Cs$_{2}$GeTe$_{4}$Zn [I-42m] by DD-r2SCANH → calculated min. direct gap 2.365 eV
ordered Sc$_{0.8}$Ga$_{0.2}$N [R-3m] by HSE → average electron effective mass 0.34 m₀